Simulation summary

rev-vdW-DF2 run on clean monoclinic HfO2(-111), ordered monolayer of the phosphonic acid C6H2F5O3P (R-PO(OH)2 → RPO3H* + H*, R = pentafluorophenyl, H* on a surface anion), grafting density 2.29 molecules/nm², 1 per simulation cell (remark: this kind of calculation missed its lab check; such tilts were far too large; protons moved, so the layer isn't quite the equation's product) finished: tilt of the tails from the surface normal = 14 degrees
r²SCAN+rVV10 run on α-cristobalite SiO2(101) with a single-silanol density of 4.9 nm⁻², band of the symmetric Si-O stretch of O bonded to two Si (mixed with the symmetric Si-O stretch of O bonded to C and Si; skeletal bend at Si bonded to four O; one mode per cell) at the reacting site after the step O-H* + Si(nPr)(OMe)3 → O-Si(OMe)3* + C3H8, computational cell 1.6 nm² in area (remark: such values missed their lab check in r2SCAN+rVV10; the product may have lower forms) finished: harmonic wavenumber = 780 cm-1